Computed values

## Ru(0001) (clean surface), reaction triazole → C2H2N3* + H* (by C-H scission; triazole = 1,2,4-triazole), 1.01 nm² cell
r2SCAN+rVV10 results
Bader charge of the reacting Ru atom at the transition state: -0.04 e
Bader charge of the reacting C atom at the transition state: 0.91 e
Bader charge of the reacting H atom at the transition state: 0.11 e